{"compound": "ordered Sc0.125Ga0.375Al0.5N", "space_group": "R-3m, #166", "method": "PBEsol", "remark": "doubtful: it includes the strain energy of another functional's geometry", "energy of mixing from ScAlN2 and GaAlN2 in the R-3m structure [meV/atom]": 9.134}